* YNi4Ge2 (P42/mnm): DFT (r2SCAN) density 7.99 g/cm³, energy above competing phases 28 meV/atom, cohesive energy 4.87 eV/atom, states at Fermi level 0.82 per eV per atom
* α-Cd$_3$P$_2$(101) (P4$_2$/nmc): RPBE adsorption energy of C by RPBE 3.68 eV
* Bi$_2$O$_2$(SO$_3$) (Aem2): r2SCAN+rVV10 net moment 0.00 μB per atom
* Ba3Bi2MgO9 (P-3m1): r2SCAN+rVV10 net moment 0.00 μB per atom
* NaAlPo$_2$ (I4/mcm): r2SCAN+rVV10 energy of formation -0.58 eV per atom
* In$_4$GeS$_4$ (Pa$\bar{3}$): hybrid DFT (HSE06) net moment 0.00 μB per atom
* Ca$_2$Au$_3$(011) (Immm): DFT (r2SCAN) work function 3.50 eV
* Sc$_4$Se$_3$S$_2$(201) (C2/m): DFT (r2SCAN) work function 3.77 eV
* SrLaZnRuO$_6$ (Pc): DFT (r2SCAN) bulk modulus 156 GPa
* Ta$_3$Ge(110) (P4$_2$/n): RPBE adsorption energy of whole N2 in RPBE -0.85 eV
* Dy$_2$SeS(01$\bar{1}$8) (R3m): DFT (r2SCAN) surface energy 1.01 J/m²
* LiZnGe (P$\bar{6}$m2): r2SCAN+rVV10 elongation of the equilibrium shape 1, flatness of the equilibrium shape 1.4, share of the equilibrium shape on its main form of face 35 %, mean surface energy of the equilibrium shape 0.88 J/m², formation energy of a 5 nm particle -0.151 eV per atom, sphericity of the equilibrium shape 0.91
* Ti3TlN (#221): DFT (r2SCAN) calculated band gap 0.00 eV
* Ti$_{15}$RuS$_{32}$ (R$\bar{3}$m): r2SCANh volume 19.4 Å³ per atom
* H-LaBO$_3$(10$\bar{1}$) (P2$_1$/m): DFT (r2SCAN) surface energy 0.78 J/m²
* Li2CaPt3 (P6/mmm): DFT (r2SCAN) shear modulus 47 GPa, Young's modulus 123 GPa